Relaxed structures from a DFT study of an In vacancy near the interface of Al2O3 on As-terminated In0.5Ga0.5As(001)

They can include metastable forms and reference structures, such as a clean host or a free molecule. Learned potentials proposed many of the starting structures, and made any amorphous part.

A periodic cell (Al116As112Ga48H8In47O162, charge -2, net moment 1 μB), relaxed in HSE06:
493
Lattice="11.849 11.7451 0 -11.849 11.7451 0 -0.5169 -0.4714 31.2563" pbc="T T T"
As 4.095 4.744 0.229
As 0.952 12.482 0.221
As 7.989 13.714 0.19
As 4.262 16.51 0.194
As -3.71 19.512 0.245
As 1.067 1.181 0.341
As -3.894 13.873 0.299
As -1.172 16.555 0.297
As 0.692 18.244 0.293
H 5.185 5.791 0.418
As 0.802 6.71 0.366
H 5.357 17.539 0.431
As -3.811 7.864 0.468
As 3.482 9.394 0.649
As -0.953 4.933 0.701
As -8.419 9.429 0.668
As 9.631 9.689 0.68
As -2.219 9.752 0.733
In -0.03 14.518 1.537
In 5.784 8.712 1.578
Ga 2.689 11.511 1.624
Ga -9.188 11.574 1.603
In 5.813 14.707 1.644
In -6.134 8.828 1.66
In -6.201 14.78 1.676
Ga -3.331 11.815 1.768
Ga 2.619 17.512 1.782
Ga -2.808 17.657 1.801
In -0.083 20.297 1.81
Ga -2.782 6.014 1.905
In -0.064 8.573 1.935
Ga 8.632 11.763 1.899
Ga 2.489 5.709 1.952
As -1.604 1.59 2.91
As -7.751 13.133 3.041
As 4.17 13.1 2.998
As 1.193 3.944 3.053
As -4.402 4.423 3.103
As -1.74 13.176 3.12
As -4.46 16.179 3.093
As 4.165 7.184 3.171
As 7.261 10.152 3.219
As 1.451 15.902 3.234
As 4.151 18.958 3.174
As 1.421 10.183 3.324
As -4.606 10.258 3.254
As 1.344 21.935 3.261
As -1.681 19.027 3.455
As -1.685 7.357 3.585
Ga 8.783 14.511 4.525
Ga 2.728 2.883 4.597
In 5.679 11.676 4.634
In 11.513 11.744 4.561
Ga 2.876 14.51 4.646
Ga -3.151 14.617 4.58
In 5.74 17.48 4.632
Ga 2.771 20.444 4.639
In -0.061 5.577 4.663
In 5.724 5.757 4.675
Ga 2.824 8.655 4.678
In -6.218 11.75 4.656
In -0.243 11.653 4.669
In -0.107 17.404 4.731
Ga -3.202 8.804 4.794
Ga 8.681 8.751 4.755
As 4.157 4.248 6.135
As -1.811 4.263 6.122
As 1.437 7.179 6.131
As -7.738 10.196 6.127
As 4.142 10.182 6.144
As -10.439 13.066 6.076
As 1.442 13.078 6.115
As 7.338 13.119 6.069
As -4.526 13.154 6.094
As 4.192 15.993 6.141
As 1.447 18.956 6.148
As -4.577 7.247 6.152
As -1.801 10.237 6.219
As 10.065 10.227 6.158
As -1.8 16.015 6.154
As -4.541 18.98 6.159
In -0.176 2.797 7.547
Ga 2.795 5.736 7.586
Ga -3.163 5.76 7.574
In -6.149 8.731 7.61
In -0.178 8.663 7.575
In 5.735 8.722 7.624
Ga -9.116 11.635 7.6
Ga 2.772 11.615 7.624
Ga -3.18 11.701 7.617
Ga 8.675 11.664 7.588
In -0.16 14.549 7.579
In 5.776 14.535 7.614
In -6.108 14.567 7.625
Ga -3.162 17.52 7.611
Ga 2.801 17.479 7.584
In -0.186 20.444 7.578
As 1.403 4.278 9.05
As -4.521 4.305 9.085
As -1.807 7.231 9.068
As 4.139 7.211 9.061
As -10.448 10.146 9.091
As 1.401 10.137 9.083
As -4.528 10.197 9.074
As 7.338 10.191 9.088
As -7.711 13.084 9.089
As -1.774 13.119 9.073
As 4.154 13.087 9.096
As 10.067 13.104 9.053
As 1.415 16.034 9.06
As -4.524 16.054 9.097
As -1.791 18.989 9.082
As 4.133 18.956 9.063
In -0.203 -0.113 10.529
Ga -3.129 2.832 10.512
Ga 2.771 2.831 10.527
In -0.226 5.72 10.511
Ga 2.769 8.644 10.534
Ga -3.16 8.727 10.543
In -0.195 11.625 10.531
Ga -3.128 14.589 10.527
Ga 2.78 14.573 10.534
In -0.22 17.471 10.523
Ga 2.761 20.388 10.538
In 5.699 5.761 10.562
Ga 8.695 8.726 10.563
In -6.106 11.635 10.577
In 5.755 11.632 10.582
In 5.702 17.498 10.553
As 1.376 1.394 11.987
As -1.774 4.236 12.037
As -4.554 7.242 12
As 1.356 7.179 11.991
As -7.671 10.078 11.986
As 4.178 10.083 11.987
As -1.775 10.186 12.038
As 10.079 10.188 12.048
As 1.376 13.14 11.989
As -4.489 13.156 12.013
As 7.36 13.159 12.018
As -1.767 15.985 12.047
As 1.363 18.919 12.003
As -4.548 18.982 12.012
As 4.125 4.271 12.057
As 4.128 16.017 12.059
Ga -9.062 11.608 13.308
Ga 2.786 11.611 13.311
Ga -3.2 5.728 13.4
Ga -3.197 17.467 13.414
Ga 2.665 5.695 13.484
In -0.191 8.669 13.487
Ga -3.098 11.736 13.486
Ga 8.752 11.74 13.488
In -6.058 14.598 13.536
In 5.787 14.597 13.542
Ga 2.671 17.433 13.497
In -0.193 20.403 13.49
In -0.174 2.81 13.583
In -6.105 8.662 13.577
In 5.745 8.665 13.574
In -0.175 14.551 13.593
As -10.429 10.243 14.808
As 1.417 10.258 14.819
As -7.703 13.011 14.792
As 4.135 13.015 14.802
As -1.879 7.161 14.865
As 4.001 7.16 14.927
As -4.454 10.279 14.898
As 7.399 10.275 14.896
As -1.876 18.897 14.88
As 4.01 18.894 14.94
As -1.722 1.361 15.138
As 1.379 4.258 15.133
As -4.547 4.431 15.051
As -1.723 13.097 15.145
As 1.379 15.997 15.147
As -4.542 16.165 15.058
Ga -3.072 8.789 16.31
Ga 8.776 8.784 16.315
Ga -9.005 8.881 16.293
Ga 2.839 8.883 16.295
In -6.228 11.562 16.379
In 5.62 11.555 16.366
Ga -9.062 14.292 16.409
Ga 2.775 14.283 16.431
Ga -3.153 2.952 16.462
In 5.495 5.738 16.543
In -0.328 5.802 16.473
Ga -3.156 14.677 16.476
In -0.329 17.536 16.493
In -11.943 11.518 16.58
In -0.091 11.527 16.608
In 5.509 17.484 16.567
As -5.275 7.985 17.528
As 0.727 8 17.498
As 6.569 7.974 17.512
As 0.735 19.738 17.501
H 8.417 12.093 17.716
As -9.731 12.312 17.737
As -7.276 15.296 17.741
H -3.43 12.087 17.771
As 2.112 12.325 17.797
As -4.54 13.124 17.792
As 7.308 13.128 17.751
As 4.556 15.286 17.769
As -1.216 9.484 17.916
As -7.16 9.609 17.877
As 4.693 9.607 17.875
As -1.207 21.227 17.913
As -1.854 4.523 18.253
As -1.843 16.238 18.273
H 1.043 7.699 18.948
H 1.052 19.449 18.955
Al 3.017 3.924 19.447
Al 3.004 15.695 19.468
O 9.586 11.512 19.714
O 1.417 4.646 19.758
O -4.964 5.907 19.841
O -2.247 11.513 19.785
O 1.406 16.403 19.808
O -4.979 17.618 19.832
Al -0.153 3.735 19.856
Al -4.94 7.843 19.927
Al 6.912 7.815 19.904
Al -0.168 15.491 19.927
O -0.001 1.944 19.953
Al -3.206 5.728 19.989
Al -10.273 12.768 20.032
O -0.01 13.705 20.001
Al -3.223 17.421 19.977
Al 1.56 12.789 20.1
O -4.905 9.607 20.229
O 6.939 9.586 20.196
Al -4.406 13.487 20.228
Al 7.456 13.477 20.179
O 4.511 12.084 20.327
O -3.075 7.499 20.427
O -7.353 12.058 20.36
O -3.071 19.194 20.378
Al -1.454 1.049 20.473
O -2.72 2.333 20.493
Al -3.523 10.677 20.546
Al 8.329 10.65 20.481
Al -1.455 12.806 20.544
O 3.815 5.127 20.595
Al -6.235 10.793 20.648
Al 5.612 10.794 20.598
O -2.734 14.078 20.564
O -9.107 14.186 20.571
O 3.824 16.897 20.592
O 2.749 14.231 20.669
O 6.091 14.527 20.706
Al -7.398 13.661 20.825
Al 4.498 13.693 20.774
O -5.806 14.5 20.75
Al -6.37 5.74 20.89
Al 5.466 5.723 20.883
O 7.12 11.889 20.913
O -4.743 11.903 20.964
Al 2.129 5.792 21.07
O -6.404 7.503 21.111
O 5.445 7.489 21.087
Al 2.134 17.558 21.102
O -10.682 11.577 21.236
O 1.126 11.612 21.304
O 2.631 7.481 21.42
O 2.634 19.225 21.487
O -0.707 3.866 21.572
O -3.098 4.975 21.619
O 0.395 6.372 21.601
O -3.118 16.675 21.607
Al -1.985 19.943 21.625
Al -2.015 8.266 21.688
O -0.689 15.582 21.667
O 0.393 18.087 21.688
O 9.171 9.833 21.806
O -0.312 8.887 21.866
O -2.709 9.899 21.911
O -0.282 20.581 21.855
Al -2.512 3.326 21.974
Al 4.135 8.292 22.013
O -7.128 10.005 22.044
O 4.716 10.01 21.998
Al -7.703 8.283 22.072
Al -2.522 15.055 22.068
O -1.346 0.715 22.246
Al -11.149 10.347 22.319
O -1.342 12.522 22.326
O -5.599 5.115 22.406
Al 1.08 7.841 22.384
Al 0.642 10.397 22.403
O -5.62 16.851 22.412
O 1.932 4.679 22.516
O -7.504 14.375 22.54
O 4.429 14.38 22.506
Al -5.711 15.054 22.484
Al 6.185 15.065 22.461
Al 1.077 19.539 22.487
Al 0.152 4.99 22.634
O 7.8 14.279 22.607
O 2.018 16.488 22.556
O -4.079 14.305 22.674
Al 0.218 16.691 22.727
Al 2.743 14.926 22.772
Al 2.669 3.164 22.921
Al -3.927 5.906 22.943
Al -3.932 17.614 22.917
O -2.551 18.862 22.948
O -2.558 7.181 23.014
O 1.919 9.376 23.049
O -9.918 9.344 23.08
Al 9.769 10.797 23.15
Al -2.118 10.885 23.258
O 1.265 14.17 23.346
Al -0.486 1.774 23.373
Al -0.428 13.626 23.387
O 1.198 2.318 23.474
O -1.755 2.978 23.619
Al 4.776 10.946 23.563
Al -7.068 10.953 23.6
O 4.096 7.701 23.715
O 5.893 12.457 23.701
O -1.762 14.758 23.739
O -0.393 22.477 23.746
O -7.728 7.682 23.783
O -5.962 12.475 23.775
O -0.441 10.754 23.859
O 8.473 11.697 23.897
Al 7.484 13.162 23.937
O -3.387 11.819 24.024
O 1.21 7.266 24.072
O -8.321 12.225 24.14
O 3.553 12.225 24.136
Al -4.402 13.265 24.067
O -4.755 7.075 24.206
O -4.739 18.807 24.202
O 1.226 19.001 24.203
O -0.427 5.155 24.329
O 6.127 9.98 24.332
O -5.759 14.876 24.329
O 6.148 14.864 24.307
O -3.524 4.854 24.396
O 9.087 9.392 24.445
O -5.736 9.977 24.372
Al 4.673 13.647 24.448
O -3.55 16.595 24.403
O -0.361 16.873 24.416
O -2.834 9.489 24.531
Al -7.226 13.644 24.485
Al -3.074 7.766 24.626
Al -9.257 8.518 24.617
Al 2.554 8.525 24.589
O 3.284 15.02 24.634
Al -2.995 19.417 24.58
O 3.201 3.282 24.681
Al -6.417 7.168 24.85
Al 5.41 7.183 24.758
Al -1.895 4.237 24.856
O -8.092 9.938 24.876
O 3.753 9.923 24.859
Al 7.736 10.39 24.878
Al -4.179 10.508 24.933
Al -1.898 16.066 24.968
O -0.283 1.351 25.135
O 0.011 13.169 25.061
Al -5.192 16.362 25.106
Al -5.129 4.56 25.153
O 5.106 5.486 25.214
Al 1.588 14.128 25.24
Al 0.781 6.111 25.347
O 5.186 17.192 25.32
Al 1.407 2.368 25.354
Al -11.992 11.321 25.372
Al -0.117 11.487 25.445
Al 0.846 17.773 25.492
Al -8.842 11.425 25.693
Al 3.033 11.404 25.695
O 7.97 13.296 25.697
Al 3.608 4.636 25.817
Al 3.648 16.337 25.84
O 2.417 5.851 25.942
O -3.958 13.448 25.859
O -2.167 18.665 25.874
O -2.392 7.086 26.027
Al -6.55 9.849 26.01
Al 5.344 9.814 25.959
O -10.497 10.686 25.952
O 1.347 10.719 25.981
O 2.564 17.663 26.012
Al -2.157 1.447 26.333
O -1.97 3.297 26.323
O 5.352 8.069 26.299
O 2.125 8.354 26.323
O -9.439 13.013 26.304
O 2.525 13.027 26.296
O -6.902 13.63 26.274
O 5.035 13.656 26.255
O 1.129 15.468 26.259
O 0.883 3.636 26.372
O -6.408 8.1 26.365
O 10.253 11.462 26.368
O 2.264 20.143 26.376
O 7.167 10.168 26.519
O -1.525 11.81 26.523
O -1.967 15.217 26.514
O -4.789 10.44 26.563
Al -2.331 13.448 26.663
Al 6.678 13.961 26.722
Al -5.326 14.091 26.812
O 6.977 15.728 26.771
O -5.08 15.858 26.753
O 0.201 6.638 26.938
O -7.479 11.102 26.889
O 4.462 11.067 26.856
O 0.289 18.35 27.129
Al -1.31 7.453 27.316
Al -1.42 19.329 27.308
O -0.629 20.919 27.32
O 3.685 3.84 27.392
O -0.795 9.183 27.41
Al 1.095 9.483 27.371
Al 1.176 21.241 27.4
Al 3.606 13.731 27.547
Al -8.403 13.821 27.545
O 3.649 15.561 27.467
Al 2.066 6.839 27.605
Al 2.391 18.728 27.567
Al 5.206 7.597 28.035
Al -1.256 10.824 28.029
Al 10.658 10.759 27.979
Al 1.267 15.402 28.01
O -2.285 1.58 28.136
Al -2.069 3.309 28.105
Al 1.008 3.769 28.127
O -3.258 20.067 28.132
O 3.87 6.518 28.226
Al -6.316 7.736 28.167
Al 7.778 9.868 28.153
Al -4.386 10.276 28.253
O 4.087 18.316 28.305
Al -4.848 4.622 28.431
O 6.621 6.599 28.429
O -11.387 11.12 28.416
O 0.44 11.11 28.386
O 7.045 13.618 28.373
O -2.429 13.692 28.442
Al -2.064 15.48 28.425
Al -5.088 16.589 28.359
O -5.113 6.33 28.521
O -4.929 13.9 28.486
O 1.825 2.183 28.624
O 1.877 5.214 28.636
O -4.551 8.619 28.555
Al 4.793 11.114 28.624
O 1.956 13.846 28.623
O -0.357 15.881 28.629
O -0.652 4.104 28.732
O 1.774 8.416 28.678
O -2.877 11.104 28.718
Al -7.168 11.301 28.652
O 1.899 17.044 28.666
O 1.865 20.161 28.713
O 4.704 9.134 28.774
O -7.14 9.239 28.8
O 9.101 10.91 28.755
O -3.38 16.647 28.754
O -3.17 4.397 28.919
Al 3.643 4.868 28.935
O -2.1 6.863 28.861
O 6.619 11.005 28.93
O 4.565 12.982 28.876
O -7.433 13.155 28.906
O -1.533 18.449 28.855
O -5.402 11.42 29.039
Al 3.844 16.639 28.97
Al 0.069 17.61 28.995
O 2.987 11.006 29.137
Al -3.382 18.549 29.107
O -8.898 11.072 29.191
Al 8.036 12.336 29.17
O 5.584 15.69 29.22
Al -3.806 7.262 29.329
Al 1.579 12.172 29.336
Al -3.835 12.677 29.279
O -6.417 15.899 29.267
Al -10.306 12.242 29.377
Al -8.734 9.313 29.623
Al 3.052 9.25 29.583
Al -1.642 5.285 29.739
Al 5.812 13.954 29.676
Al -6.216 14.154 29.74
H -2.417 9.466 30.518
H 9.5 9.474 30.505

A periodic cell (Al116As112Ga48H8In47O162, charge -3), relaxed in HSE06:
493
Lattice="11.849 11.7451 0 -11.849 11.7451 0 -0.5169 -0.4714 31.2563" pbc="T T T"
As 4.086 4.722 0.229
As 0.953 12.482 0.227
As 7.997 13.719 0.192
As 4.266 16.519 0.198
As -3.709 19.518 0.244
As 0.984 1.231 0.286
As -3.907 13.872 0.31
As -1.173 16.554 0.297
As 0.689 18.249 0.294
H 5.17 5.78 0.421
As 0.79 6.704 0.364
H 5.364 17.546 0.429
As -3.815 7.872 0.474
As -8.439 9.383 0.65
As -0.959 4.92 0.709
As 3.489 9.4 0.655
As 9.65 9.699 0.666
As -2.221 9.757 0.738
Ga -9.363 11.555 1.413
In -0.031 14.522 1.54
In 5.791 8.705 1.581
Ga 2.692 11.514 1.629
In 5.821 14.71 1.641
In -6.15 8.854 1.655
In -6.245 14.753 1.71
Ga -3.342 11.818 1.773
Ga 2.624 17.531 1.782
Ga -2.817 17.657 1.796
In -0.075 20.316 1.802
Ga 2.474 5.682 1.942
Ga -2.781 6.02 1.905
In -0.07 8.569 1.935
Ga 8.67 11.767 1.887
As -1.579 1.602 2.904
As -7.811 13.085 3
As 4.175 13.105 3
As 1.164 3.939 3.057
As -4.398 4.424 3.107
As -1.743 13.178 3.122
As -4.469 16.171 3.082
As 4.157 7.173 3.162
As 7.276 10.159 3.209
As 1.456 15.91 3.231
As 4.155 18.967 3.183
As 1.363 21.929 3.248
As 1.42 10.181 3.323
As -4.619 10.269 3.264
As -1.68 19.029 3.442
As -1.687 7.359 3.593
In 11.534 11.733 4.54
Ga 8.802 14.512 4.521
Ga 2.74 2.866 4.561
In 5.693 11.677 4.626
In -6.244 11.787 4.637
Ga 2.878 14.515 4.642
Ga -3.158 14.622 4.577
In 5.741 17.483 4.629
Ga 2.769 20.454 4.643
In -0.045 5.588 4.67
In 5.722 5.752 4.668
Ga 2.829 8.653 4.672
Ga 8.686 8.751 4.746
In -0.244 11.654 4.665
In -0.107 17.413 4.724
Ga -3.208 8.812 4.786
As 4.149 4.247 6.126
As -1.807 4.274 6.125
As 1.442 7.193 6.142
As -7.73 10.203 6.127
As 4.148 10.186 6.137
As 10.069 10.231 6.149
As -10.436 13.067 6.07
As 1.444 13.079 6.112
As 7.345 13.123 6.067
As -4.528 13.154 6.093
As -1.799 16.02 6.149
As 4.194 15.995 6.143
As -4.575 7.25 6.152
As -1.803 10.241 6.218
As -4.541 18.98 6.152
As 1.449 18.956 6.151
In -0.172 2.797 7.536
Ga 2.8 5.736 7.582
Ga -3.161 5.764 7.571
In -6.147 8.737 7.604
In -0.178 8.673 7.575
In 5.737 8.722 7.617
Ga -9.116 11.637 7.591
Ga 2.776 11.617 7.617
Ga -3.181 11.707 7.612
Ga 8.68 11.664 7.581
In 5.78 14.535 7.609
In -6.111 14.574 7.614
In -0.16 14.552 7.571
Ga -3.162 17.523 7.606
Ga 2.8 17.479 7.584
In -0.187 20.448 7.57
As 1.405 4.279 9.047
As 10.07 13.107 9.049
As -4.52 4.307 9.085
As -1.805 7.236 9.069
As 4.142 7.214 9.06
As -10.447 10.147 9.088
As 1.405 10.144 9.085
As -4.525 10.2 9.074
As 7.34 10.191 9.085
As -7.71 13.088 9.085
As -1.772 13.123 9.072
As 4.156 13.089 9.094
As 1.416 16.032 9.061
As -4.524 16.056 9.094
As -1.791 18.992 9.079
As 4.135 18.958 9.062
In -0.201 -0.111 10.524
Ga -3.127 2.833 10.507
Ga 2.773 2.834 10.522
In -0.224 5.721 10.504
Ga 2.772 8.646 10.531
Ga -3.158 8.731 10.541
In -0.192 11.631 10.529
Ga -3.128 14.592 10.523
Ga 2.781 14.573 10.532
In -0.22 17.473 10.517
In 5.702 17.5 10.549
Ga 2.761 20.39 10.532
In 5.702 5.764 10.559
Ga 8.695 8.727 10.559
In -6.106 11.64 10.569
In 5.757 11.632 10.576
As 1.378 1.396 11.985
As -1.772 4.238 12.034
As -4.553 7.244 11.998
As 1.358 7.18 11.988
As -7.67 10.082 11.982
As 4.18 10.086 11.986
As -1.772 10.19 12.038
As 10.08 10.19 12.047
As 1.378 13.143 11.992
As -4.487 13.158 12.011
As 7.362 13.16 12.015
As -1.766 15.988 12.045
As 1.364 18.918 12
As -4.546 18.983 12.013
As 4.127 4.274 12.056
As 4.129 16.018 12.058
Ga -9.061 11.61 13.304
Ga 2.788 11.612 13.31
Ga -3.198 5.729 13.396
Ga -3.194 17.468 13.413
Ga 2.667 5.697 13.481
In -0.189 8.669 13.482
Ga -3.097 11.738 13.483
Ga 8.753 11.741 13.485
In -6.056 14.6 13.532
In 5.787 14.597 13.539
Ga 2.671 17.433 13.494
In -0.193 20.402 13.484
In -0.173 2.813 13.579
In -6.105 8.666 13.571
In 5.746 8.668 13.57
In -0.175 14.555 13.592
As -10.429 10.242 14.802
As 1.418 10.257 14.817
As -7.699 13.012 14.789
As 4.137 13.016 14.803
As -1.878 7.162 14.862
As 4.002 7.164 14.924
As -4.453 10.28 14.896
As 7.4 10.277 14.896
As -1.874 18.898 14.88
As 4.01 18.898 14.934
As -4.546 4.432 15.048
As -1.723 1.365 15.135
As 1.38 4.26 15.132
As -1.723 13.1 15.144
As 1.38 15.998 15.147
As -4.539 16.166 15.057
Ga -3.072 8.788 16.306
Ga 8.776 8.785 16.314
Ga -9.004 8.884 16.288
Ga 2.84 8.885 16.294
In -6.225 11.564 16.378
In 5.621 11.556 16.366
Ga -9.059 14.293 16.405
Ga 2.775 14.284 16.43
Ga -3.154 2.954 16.461
In 5.497 5.741 16.536
In -0.328 5.803 16.47
Ga -3.155 14.678 16.478
In -0.328 17.537 16.494
In -11.945 11.518 16.571
In -0.092 11.527 16.602
In 5.507 17.487 16.56
As -5.274 7.985 17.527
As 0.727 8.001 17.498
As 6.57 7.975 17.513
As 0.735 19.741 17.5
H 8.415 12.097 17.719
As -9.733 12.309 17.727
As -7.273 15.302 17.735
H -3.427 12.089 17.774
As 2.109 12.324 17.793
As -4.538 13.125 17.796
As 7.306 13.132 17.753
As 4.557 15.293 17.763
As -1.217 9.484 17.913
As -7.16 9.61 17.874
As 4.694 9.608 17.876
As -1.207 21.229 17.911
As -1.854 4.527 18.255
As -1.839 16.24 18.278
H 1.04 7.699 18.948
H 1.053 19.453 18.953
Al 3.02 3.927 19.441
Al 3.007 15.691 19.467
O 9.588 11.516 19.713
O 1.419 4.65 19.757
O -4.962 5.909 19.842
O -2.239 11.516 19.789
O 1.409 16.404 19.81
O -4.976 17.618 19.833
O -0.002 1.95 19.943
Al -0.152 3.74 19.856
Al -4.938 7.844 19.926
Al 6.913 7.815 19.904
Al -0.164 15.493 19.932
Al -3.205 5.73 19.993
Al -10.274 12.773 20.018
O -0.006 13.708 20.005
Al -3.221 17.421 19.982
Al 1.563 12.787 20.098
O -4.898 9.609 20.226
O 6.942 9.585 20.198
Al -4.401 13.489 20.234
Al 7.452 13.479 20.184
O 4.511 12.078 20.336
O -3.073 7.5 20.428
O -7.34 12.06 20.358
O -3.069 19.195 20.378
Al -1.454 1.055 20.47
O -2.723 2.337 20.492
Al -3.515 10.678 20.547
Al 8.332 10.652 20.479
O -9.101 14.182 20.538
O 3.817 5.129 20.592
Al 5.615 10.791 20.605
Al -1.45 12.809 20.551
O -2.729 14.081 20.569
O 2.752 14.223 20.642
O 3.826 16.895 20.592
Al -6.225 10.797 20.652
O 6.082 14.522 20.71
Al -7.399 13.662 20.823
Al 4.49 13.687 20.782
O -5.802 14.499 20.753
Al -6.37 5.742 20.89
Al 5.469 5.722 20.883
O 7.122 11.888 20.913
O -4.733 11.904 20.968
Al 2.131 5.791 21.071
O -6.402 7.505 21.109
O 5.446 7.488 21.087
Al 2.138 17.557 21.102
O -10.687 11.586 21.226
O 1.126 11.609 21.303
O 2.633 7.479 21.425
O 2.638 19.226 21.478
O -0.706 3.865 21.573
O -3.098 4.975 21.623
O 0.396 6.37 21.603
O -3.116 16.677 21.613
Al -1.983 19.945 21.625
Al -2.014 8.265 21.693
O -0.685 15.588 21.672
O 0.397 18.09 21.687
O 9.173 9.836 21.804
O -0.28 20.588 21.846
O -0.311 8.882 21.869
O -2.705 9.899 21.913
Al -2.513 3.325 21.976
Al 4.137 8.288 22.018
O -7.118 10.007 22.043
O 4.718 10.006 22.004
Al -7.702 8.287 22.071
Al -2.518 15.058 22.075
O -1.346 0.726 22.243
Al -11.149 10.357 22.313
O -1.339 12.527 22.333
O -5.601 5.114 22.405
Al 1.081 7.836 22.392
Al 0.643 10.393 22.405
O -5.618 16.851 22.412
O 1.935 4.68 22.516
O -7.51 14.383 22.532
O 4.417 14.383 22.508
Al -5.71 15.053 22.487
Al 6.179 15.065 22.463
Al 1.082 19.55 22.473
Al 0.153 4.988 22.637
O 7.796 14.28 22.606
O 2.022 16.495 22.563
O -4.074 14.308 22.679
Al 0.219 16.698 22.733
Al 2.747 14.941 22.814
Al 2.675 3.175 22.947
Al -3.93 5.904 22.948
Al -3.931 17.615 22.924
O -2.545 18.863 22.949
O -2.562 7.181 23.017
O -9.907 9.355 23.058
O 1.918 9.372 23.055
Al 9.768 10.799 23.15
Al -2.119 10.884 23.264
Al -0.486 1.778 23.375
Al -0.426 13.628 23.395
O 1.267 14.175 23.357
O 1.198 2.328 23.482
O -1.758 2.979 23.62
Al 4.776 10.944 23.569
Al -7.059 10.957 23.599
O 4.1 7.696 23.719
O 5.891 12.459 23.697
O -1.754 14.767 23.746
O -0.395 22.485 23.739
O -7.732 7.684 23.779
O -5.957 12.48 23.769
O -0.442 10.747 23.861
O 8.471 11.7 23.895
Al 7.482 13.165 23.938
O -3.382 11.824 24.031
O 1.214 7.257 24.078
O -8.314 12.228 24.131
O 3.554 12.221 24.145
Al -4.4 13.269 24.075
O -4.76 7.074 24.206
O -4.735 18.816 24.197
O 1.216 19.029 24.194
O -0.43 5.153 24.33
O 6.13 9.985 24.335
O -5.757 14.876 24.328
O 6.143 14.865 24.307
O -3.529 4.852 24.4
O 9.089 9.396 24.44
O -5.729 9.984 24.375
O -3.549 16.597 24.412
O -0.355 16.884 24.423
O -2.835 9.49 24.534
Al -7.222 13.644 24.495
Al 4.674 13.642 24.459
Al -3.078 7.767 24.63
Al -9.261 8.541 24.611
Al 2.555 8.517 24.597
O 3.287 15.018 24.647
Al -2.991 19.421 24.579
O 3.216 3.29 24.687
Al -6.424 7.168 24.849
Al 5.416 7.18 24.763
Al -1.898 4.237 24.861
O -8.082 9.942 24.867
O 3.756 9.918 24.862
Al 7.74 10.394 24.882
Al -4.175 10.513 24.943
Al -1.892 16.072 24.982
O -0.281 1.352 25.136
O 0.014 13.154 25.06
Al -5.187 16.351 25.119
Al -5.136 4.558 25.159
O 5.117 5.485 25.222
Al 1.585 14.111 25.257
O 5.178 17.192 25.321
Al 1.39 2.366 25.365
Al 0.785 6.095 25.355
Al -11.991 11.319 25.373
Al -0.121 11.475 25.451
Al 0.834 17.819 25.486
Al -8.84 11.428 25.684
Al 3.036 11.395 25.704
O 7.966 13.296 25.698
Al 3.618 4.636 25.831
O 2.427 5.854 25.944
O -10.484 10.665 25.894
O -3.962 13.446 25.87
Al 3.639 16.338 25.852
O -2.162 18.666 25.872
O -2.392 7.085 26.027
Al 5.351 9.81 25.964
Al -6.549 9.851 26.013
O 1.346 10.713 25.985
O 2.544 17.656 26.005
Al -2.161 1.444 26.339
O -1.972 3.294 26.326
O 5.356 8.066 26.302
O 2.128 8.353 26.33
O -9.44 13.013 26.29
O 2.531 13.014 26.307
O -6.901 13.624 26.276
O 5.038 13.65 26.26
O 1.126 15.435 26.279
O 0.881 3.654 26.368
O -6.405 8.1 26.362
O 10.25 11.463 26.365
O 2.268 20.14 26.366
O 7.172 10.164 26.52
O -1.527 11.809 26.53
O -1.968 15.216 26.523
O -4.79 10.443 26.569
Al -2.336 13.448 26.677
Al 6.678 13.957 26.731
Al -5.332 14.079 26.832
O 6.972 15.726 26.775
O -5.08 15.847 26.764
O 0.202 6.638 26.938
O -7.485 11.099 26.889
O 4.468 11.06 26.86
O 0.284 18.356 27.131
Al -1.311 7.449 27.319
Al -1.433 19.338 27.318
O -0.633 20.921 27.312
O 3.69 3.835 27.399
O -0.796 9.181 27.412
Al 1.095 9.479 27.379
Al 1.178 21.253 27.389
O 3.652 15.558 27.471
Al 2.068 6.835 27.612
Al 3.607 13.728 27.559
Al -8.427 13.816 27.561
Al 2.387 18.731 27.566
Al 5.207 7.593 28.04
Al -1.259 10.822 28.037
Al 10.678 10.767 27.988
Al 1.264 15.395 28.023
O -2.286 1.579 28.138
Al -2.067 3.308 28.112
Al 1.009 3.762 28.134
O -3.255 20.06 28.126
O 3.871 6.514 28.231
Al -6.318 7.733 28.166
Al 7.788 9.866 28.154
Al -4.39 10.274 28.261
O -11.343 11.119 28.325
O 4.086 18.308 28.29
Al -4.849 4.62 28.438
O 0.439 11.106 28.391
O 7.05 13.608 28.378
Al -2.064 15.478 28.448
Al -5.09 16.584 28.369
O -5.227 18.34 28.427
O -5.116 6.328 28.528
O -2.43 13.69 28.454
O -4.93 13.899 28.504
O 1.823 2.182 28.601
O 1.876 5.214 28.635
O -4.547 8.615 28.55
Al 4.799 11.108 28.629
O 1.962 13.842 28.635
O -0.358 15.882 28.639
O -0.653 4.109 28.731
O 1.773 8.412 28.684
O 9.108 10.908 28.746
O -2.88 11.102 28.724
Al -7.178 11.302 28.658
O 1.898 17.041 28.666
O 1.863 20.159 28.698
O 4.704 9.13 28.777
O -7.141 9.231 28.794
O -3.382 16.645 28.761
O -3.172 4.396 28.92
Al 3.64 4.861 28.945
O -2.101 6.861 28.862
O 6.624 10.997 28.934
O 4.57 12.975 28.881
O -7.431 13.155 28.903
O -1.536 18.446 28.858
O -5.408 11.416 29.045
Al 3.841 16.639 28.974
Al 0.069 17.614 28.998
O 2.988 11.001 29.136
Al -3.384 18.546 29.115
O -8.895 11.065 29.204
Al 8.052 12.334 29.178
O 5.585 15.683 29.223
Al -3.807 7.261 29.336
Al 1.581 12.167 29.344
Al -3.841 12.673 29.298
O -6.418 15.899 29.277
Al -10.337 12.223 29.423
Al 3.053 9.248 29.589
Al -8.739 9.306 29.619
Al -1.638 5.285 29.748
Al 5.818 13.948 29.683
Al -6.228 14.153 29.756
H -2.414 9.473 30.525
H 9.518 9.48 30.493
